DFT results

compound  space group  theory  L*  a*  CIELAB yellow-blue coordinate b*  metric chroma C*_ab
Ti2Pd3Zn  P4mm  r2SCAN  74  1  -2  2
Ca6Ag5Si  Cmmm  r2SCAN  84  0.00  15  15
Mn4ZnAlC2  P-6m2  r2SCAN  76  -1  4  4
YCu11Al  C2/m  r2SCAN  84  5  4  6
Mg5Pt2Ag  Pbam  r2SCAN  92  -2  10  11
Y3S2  R-3m  r2SCAN  77  -1  17  17
SrPd4Ge  C2/m  r2SCAN  77  2  3  4
Mg3Rh2ZnIn3  P-62m  r2SCAN  81  6  3  7
YNiAu  C2/m  r2SCAN  80  1  1  2
Hf4C2TeSe  P-6m2  r2SCAN  73  2  10  10
YRhIr  Imma  r2SCAN  85  3  1  3
LaAuAl  P-6m2  r2SCAN  75  -4  1  4
Ti3InB  Pm-3m  r2SCAN  80  -5  3  5
Ta3O2  Aem2  r2SCAN  76  0.00  5  5
Ca2Ag6In  P-3m1  r2SCAN  91  -1  1  1
ZrFeRh4Zn2  P4/mmm  r2SCAN  78  1  -3  3
YbPdGa2  Cmcm  r2SCAN  79  3  3  4
ScPdZn2  Fm-3m  r2SCAN  77  6  17  18
TaAlSi  Fdd2  r2SCAN  75  1  5  5
CaGa2Al6  P4/mmm  r2SCAN  88  0.00  -3  3
Sr2Au6Si  Fm-3m  r2SCAN  81  -1  -6  6
Ba3LaO4  I4/mmm  r2SCAN  22  -6  -7  10
Sr2CoMnO6  I4/mmm  r²SCAN+U  59  1  0.00  1
Ni9Zn2Ga  P4/mmm  r2SCAN  85  -1  4  5
BaAu2Ge  I-4m2  r2SCAN  75  -3  0.00  3
La3PdSn3Ge2  P-62m  r2SCAN  78  3  1  3
Sr3Cu4As4  P-3m1  r2SCAN  69  -8  9  12
Mn3GeN  I4/mcm  r2SCAN  76  1  3  3
Ag3Au  I4/mmm  r2SCAN  97  -6  14  15
YZr2N3  P-3m1  r2SCAN  91  -14  66  67
CaInBi  Cmcm  r²SCAN+rVV10  76  -3  -5  6
SrZnP  Pnma  r2SCAN  59  0.00  -12  12